Simulation summary

formula; space group; system; theory; remark; result
aqueous Ge(OGeH3)(OH)2-OGeH3 + H2O2 reaction (Ge–O cleaved, etchant O–O bond preserved, GeO2 cluster model); -; 3 additional explicit H₂O, etchant at 1 mol L⁻¹, associative reaction path; LC-ωPBE-D3(BJ)/SMD//B3LYP-D4; this method missed its lab check; relative Gibbs energy of the post-reaction complex (25 °C, separated reactants as zero) 38.7 kJ/mol
O interstitial defect in the vicinity of the monoclinic HfO2(001)/a-SiO2 interface; -; 6.3 Å into the monoclinic HfO2 from interface 1, bonded to 3 Hf + 1 O at charge +2, bonded to 3 Hf at charge -2, Fermi level at the VBM of monoclinic HfO2, against O2 molecules; HISS; "one site in one model; not checked against measurements"; "ΔEf, charge state +2 -2.15 eV; ΔEf, charge state 0 1.83 eV; ΔEf, charge state -1 5.04 eV"
the reaction O2* → 2 O* on Ru(0001) precovered with 9.8 CO per nm²; -; 1.02 nm² cell; optB88-vdW//rev-vdW-DF2; the same calculation in rev-vdW-DF2 missed its lab check on clean surfaces' barriers; "barrier height from the adsorbed reactant to the transition state 0.06 eV; reverse barrier height, Eb,rev, from products at infinite separation on the surface 3.38 eV"
amorphous gallium zinc oxide with an atomic Ga:Zn ratio of 2:1; -; "Ga atom (bonded to 4 O; 3.87 Å from the defect) at an O vacancy (charge 0; the missing O was bonded to 3 Ga; nearest metals Ga at 1.4 Å, Ga at 1.5 Å, Ga at 2.8 Å, Ga at 3.4 Å and Ga at 3.6 Å)"; r2SCAN; "not checked against measurements; a learned potential made the glass; includes a lasting rearrangement of the glass; with the core hole its sign may differ"; "Ga 1s XPS binding energy shift (initial-state approximation) referenced to the mean of all Ga sites in the defect-free film -0.34 eV; Ga 1s binding energy shift without final-state effects, relative to the same atom in the absence of the defect -0.23 eV"
wurtzite GaN; P63mc; interstitial Rh, charge 0, spin 1/2, about C1 symmetry, nucleus: Ga with 4 N at 1.91 to 1.95 Å, 4.16 Å from the atom with the most spin; DD-PBE0 on HSE06 geometries; the isotropic part lacks core polarization; "A_iso(⁶⁹Ga) 66.4 MHz; dipolar hyperfine coupling T(⁶⁹Ga) (A∥ = A_iso + 2T) 5.10 MHz"
clean Mo(110) surface; -; S atom (bonded to 4 Mo of the surface) of reacted SO2 (split into 2 × O (on Mo) and S (on Mo)), θ = 0.89 nm⁻²; r2SCAN on r2SCAN+rVV10 geometries; other products may be lower; "Bader atomic charge q(S) in the electronic ground state -0.85 e; Bader atomic charge q(S) in the core-hole final state, hole charge counted -0.64 e; Bader electrons gained by the adsorbate upon core-hole creation (overestimates the charge transfer) 0.82"
Ge(100)-(2×1):H,OH with one of each on every dimer and all OH along the same edge of the row; -; "surface O atom (bonded to H and Ge, and to In of the adsorbate; 0.1 Å below the adsorbate-free surface's top heavy atom) beside the adsorbed product of the step O-H* + InMe3 → O-InMe2* + CH4, θ = 0.78 nm⁻²"; r2SCAN ΔSCF on r2SCAN+rVV10 geometries; "its lab check passed, but had no case like this; the product may have lower forms"; O 1s core ionization energy (relative to the vacuum level of the surface with no adsorbate, calibrated using one experimental peak) 536.83 eV
(2×1)-reconstructed Si(001) with all other surface sites left bare; -; "band of the bend of SiH bonded to two Si and Sn (the lower in wavenumber of 2 such; one mode per cell) at the reacting site before the step H* + H* → H2(g) (at the two atoms of one dimer (Si-H and Sn-H)), computational cell 2.4 nm² in area"; r2SCAN+rVV10; -; "vibrational frequency in the harmonic approximation 569 1/cm; harmonic frequency ω of the deuterated analog (D for H) 421 1/cm"